Computed values

1. amorphous SiO2 with 4.1 OH per nm², reaction Ru(tmm)(CO)3 → Ru(tmm)(CO)2* + CO (Ru(tmm)(CO)3 = tricarbonyl(trimethylenemethane)ruthenium) at a full inhibitor layer of 1,2,4-triazole (bound by triazole + OH* → C2H2N3* + H2O; 3.4 per nm²), less one molecule per cell,, 1.45 nm² cell, gas at 10 Pa: transition-state theory on ωB97M-V//r2SCAN+rVV10 (remark: not checked against measurements; one patch of a glass that a learned potential made; the slab has a lower form; with estimated vibrations) log10 of the site-normalized net reaction rate in s⁻¹ at 150 °C, with competing channels neglected -15.0, log10 of the site-normalized net reaction rate in s⁻¹ at 250 °C, with competing channels neglected -12.5, log10 of the site-normalized net reaction rate in s⁻¹ at 350 °C, with competing channels neglected -10.7